* Pt₃Zn₂O₈ [No. 212]: DFT-HSE06 calculated Eg 2.48 eV
* Mg₃₂TeSe₂₅S₆ [No. 187]: DFT-HSE06 calculated Eg 3.32 eV
* CdGeN2 [Pna21]: DD-RSH-CAM with spin-orbit coupling calculated Eg 2.49 eV
* AlInCl₄ [No. 14]: DD-r2SCANH with spin-orbit coupling calculated Eg 6.34 eV
* BaAu2O4 [I41/a]: DFT-HSE06 calculated Eg 3.17 eV
* Na8Mg9Al6SiP16 [P1]: HSEsol calculated Eg 2.40 eV
* NaCdIn₃P₆S₁₈ [No. 146]: DFT-HSE06 calculated Eg 2.53 eV
* VSbO₅ [No. 14]: DFT-HSE06 calculated Eg 2.58 eV
* GaTaF6 [R-3]: DFT-r2SCAN calculated Eg 4.98 eV
* CuAl5O9 [P321]: DFT-r2SCAN calculated Eg 1.34 eV
* Cr₁₅BiAcSr₁₅O₆₄ [No. 1]: DFT-HSE06 calculated Eg 3.54 eV
* Hf₂Sc₂HgN₃ [No. 194]: DFT (LDA) calculated Eg 0.00 eV